Simulation summary

* Fe₃(SO₄)₄·14H₂O [P-1, triclinic]: r2SCAN+rVV10 (remark: the magnetic order is undecided) largest site-resolved magnetic moment 3.86 Bohr magnetons, saturation magnetisation μ_0M_s 0.28 T, unsigned degree of spin polarisation at E_F 100 %, ferromagnetic stabilization energy relative to the lowest competing magnetic order 0.0 meV per magnetic atom
* thallium titanium oxide Tl₂Ti₂O₅ [C2/m, monoclinic]: HSE06 calculated bandgap 3.26 eV